DFT results

* rocksalt HfN, Sn_Hf, 25% Sn-doped: DFT-PBE (remark: doubtful) density of states within about 0.4 eV of the Fermi energy 0.338 states/eV per atom
* hexagonal ordered Ta0.8Nb0.2N in P-6m2, C_N (site 2 of 3), 20% C-doped: WC density of states within about 0.4 eV of the Fermi energy 0.271 states/eV per atom
* AuCu3-type YIn3 in Pm-3m, neutral Y vacancy, 32-atom cell: DFT-PBEsol (remark: doubtful) density of states within about 0.4 eV of the Fermi energy 0.459 states/eV per atom
* cubic ordered Sn0.875Si0.125 in P-43m: PBEsol+D3(BJ) density of states within about 0.4 eV of the Fermi energy 0.090 states/eV per atom
* orthorhombic Ru7Au in Pmm2, pair in the far arrangement: DFT (LDA) density of states within about 0.4 eV of the Fermi energy 1.010 states/eV per atom
* monoclinic TiTaNbC3 in Pm, neutral V_C (site 3 of 6), supercell size: 24 atoms: DFT-r2SCAN density of states within about 0.4 eV of the Fermi energy 0.315 states/eV per atom
* Ti5Se4 in I4/m, neutral C interstitial, 27-atom cell: DFT-PBEsol density of states within about 0.4 eV of the Fermi energy 0.679 states/eV per atom
* trigonal Hf2TaSi9C12 in P31m: DFT-PBEsol (remark: doubtful) density of states within about 0.4 eV of the Fermi energy 0.161 states/eV per atom
* tetragonal PbCdSe2 in P4/mmm: DFT (LDA) density of states within about 0.4 eV of the Fermi energy 0.171 states/eV per atom
* Nb3SnSe8, two-dimensional (2D) nanosheet: DFT-PBEsol density of states within about 0.4 eV of the Fermi energy 0.486 states/eV per atom
* orthorhombic Ag4In2SnSb in Pmm2, neutral V_Sn, supercell size: 32 atoms: DFT-PBE density of states within about 0.4 eV of the Fermi energy 0.377 states/eV per atom
* rock-salt ScN in Fm-3m, neutral N vacancy, 32-atom cell: DFT-PBEsol density of states within about 0.4 eV of the Fermi energy 0.148 states/eV per atom
* hexagonal ZrCl3 in P6_3/mcm: DFT (LDA) density of states within about 0.4 eV of the Fermi energy 0.286 states/eV per atom
* rhombohedral InBP2 in R3m, Zn_In, substitution level 1/7: DFT-PBE density of states within about 0.4 eV of the Fermi energy 0.127 states/eV per atom
* CuO in P63mc: DFT-PBEsol density of states within about 0.4 eV of the Fermi energy 1.008 states/eV per atom
* monoclinic Zn2Al5 in C2/m, Ni_Zn, substitution level 1/10: r²SCAN+rVV10 density of states within about 0.4 eV of the Fermi energy 0.349 states/eV per atom
* hexagonal Si5C in P-6m2, neutral V_C, supercell size: 36 atoms: DFT-r2SCAN density of states within about 0.4 eV of the Fermi energy 0.199 states/eV per atom
* monoclinic Pt3S2Se4 in C2/m: optB88-vdW (remark: doubtful) density of states within about 0.4 eV of the Fermi energy 0.204 states/eV per atom
* tetragonal LiBi in P4/mmm: DFT-r2SCAN density of states within about 0.4 eV of the Fermi energy 0.329 states/eV per atom
* cubic VPtSi in F-43m, neutral Vac_V, supercell size: 24 atoms: rev-vdW-DF2 density of states within about 0.4 eV of the Fermi energy 0.726 states/eV per atom, spin polarization near the Fermi level 43.76 %, total spin moment per cell 2.787 μ_B, maximum local spin moment 0.488 μ_B
* trigonal MoP in P3m1, S_P, substitution level 1/18: DFT-PBEsol density of states within about 0.4 eV of the Fermi energy 0.380 states/eV per atom
* cubic Li2NaPb in Fm-3m: RPBE (remark: doubtful) density of states within about 0.4 eV of the Fermi energy 0.398 states/eV per atom
* trigonal Mn2ZnTe3 in P-3m1, neutral Mn_Te (next to 3 Mn and 3 Zn), supercell size: 24 atoms: DFT-PBE density of states within about 0.4 eV of the Fermi energy 0.567 states/eV per atom, spin polarization near the Fermi level -11.41 %, total spin moment per cell 33.9 μ_B, maximum local spin moment 3.977 μ_B
* ZrAl3 in C2/m, Cd substituting for Al (site 3 of 3), 1 in 24: DFT-r2SCAN density of states within about 0.4 eV of the Fermi energy 0.253 states/eV per atom
* tetragonal PdNiGe in P4/nmm, neutral Ni_Pd, supercell size: 24 atoms: PW91 density of states within about 0.4 eV of the Fermi energy 0.225 states/eV per atom
* A15 Mo3Si, W_Mo, 8.33% W-doped: DFT-PBEsol density of states within about 0.4 eV of the Fermi energy 0.468 states/eV per atom
* VSi2 in P3112, Bi substituting for Si, 1 in 18: DFT-r2SCAN density of states within about 0.4 eV of the Fermi energy 0.447 states/eV per atom
* WSnSe4 in Imma: DFT-r2SCAN density of states within about 0.4 eV of the Fermi energy 0.407 states/eV per atom
* hexagonal TiMoTe4 in P-6m2, Sb_Mo, substitution level 1/4: DFT (LDA) density of states within about 0.4 eV of the Fermi energy 0.654 states/eV per atom
* NbWS2Se2 in P3m1, neutral W vacancy, 24-atom cell: GFN1-xTB (tight binding) density of states within about 0.4 eV of the Fermi energy 0.817 states/eV per atom
* trigonal ordered W0.5Mo0.5N in P3m1: DFT-r2SCAN density of states within about 0.4 eV of the Fermi energy 0.374 states/eV per atom
* TaNbC2 in P3m1, neutral Ta vacancy, 36-atom cell: DFT-PBEsol density of states within about 0.4 eV of the Fermi energy 0.591 states/eV per atom